Calculated properties

With WC, we obtain for a 2D sheet of PtS₂Se₂Sn (remark: doubtful: it includes the strain energy of another functional's geometry) an alloy formation energy referenced to the corresponding SnPtSe₄ and SnPtS₄ sheets of -3.077 meV atom⁻¹.